Computed values

InLuO8V2 (I-4m2) | HSE | lattice constant a: 6.929 Å | lattice constant c: 6.240 Å | density: 5.761 g/cm³ | mean distance to the nearest neighbour: 1.781 Å
BaCa2PSb (P4mm) | HSE | electron effective mass: 0.47 electron masses
Cl4CsH2Rb (I422) | PBEsol+D3(BJ) | theoretical smallest direct gap: 5.318 eV
β-Al2TiO5 (Cmcm), +2.4% uniaxial strain along [010] | r²SCAN | static dielectric constant: 15.5
CdGaZr4 (I422), ε = +2% along [110], all other strain components zero | GGA-PBEsol (remark: without LO-TO splitting) | highest zone-center phonon: 258 cm⁻¹
AsGaInSb (P2_1/m) | r²SCAN (remark: without LO-TO splitting) | highest zone-center phonon: 217 cm⁻¹
Be2HgS2Se (R3m) | HISS+SOC | theoretical band gap: 1.58 eV
F6Ni2Sr (P-31m) | PET-OMat-S (machine-learned potential) | elastic constant C44: 38.97 GPa | Poisson's ratio (Hill average): 0.322 | longitudinal speed of sound in a polycrystal: 5.141 km/s | transverse speed of sound in a polycrystal: 2.634 km/s | elastic Debye temperature: 362.2 K
Au2CuTa (P4/mmm) | EAM (force field) (remark: doubtful: it relaxed to a cell whose proportions differ from the given one's by over 8%) | lowest optical phonon at the zone centre (negative if imaginary): 75.88 cm⁻¹
HfAg2 (P6/mmm) | GGA-PBEsol | formation energy: -0.05 eV per atom
At2H4Li5Na (C222) | GGA-PBEsol | mean electronic relative permittivity: 4.969 | long-wavelength refractive index (mean over directions): 2.229
Al3CW8 (P422) | GGA-PBEsol | bulk modulus: 261 GPa